DFT results

Ti₂Nb₄Co₇ [R3m], Hf_Ti (15-fold site), site fraction 1/8 by GGA-PBEsol → substitution energy 0.10 eV
zinc-blende CdTe [F4̄3m], Pb_Cd, site fraction 1/16 by r2SCAN meta-GGA → substitution energy 0.83 eV
TaW2MoS8 [Cm], Se substituting for S (site 1 of 8), 1 in 32 by r2SCAN+D3(BJ) → substitution energy 0.48 eV
Sc3GeTe2 [C2/c], Sb substituting for Ge, 1 in 6 by MACE-MPA-0 (machine-learned potential) → substitution energy -0.10 eV
ScInAlN₃ [P2/m], Pb_Al, site fraction 1/4 by r2SCAN+rVV10+SOC (remark: doubtful: it includes the strain energy of another functional's geometry) → substitution energy 5.15 eV
Cu2SnTe3 [Cm], S substituting for Te (next to 3 Cu and 1 Sn), 1 in 15 by r2SCAN meta-GGA → substitution energy -0.33 eV
Pd₃InAs [P1], Hg_In (site 1 of 2), site fraction 1/6 by PET-OMAD-S (machine-learned potential) → substitution energy 0.84 eV
Sc₄CuC₂Sb [P6̄m2], Ge_Sb, site fraction 1/4 by r2SCAN+rVV10 (remark: doubtful: the cells may differ in a second way, such as a distortion that only some of them made, so their differences needn't come from the stated change) → substitution energy 0.28 eV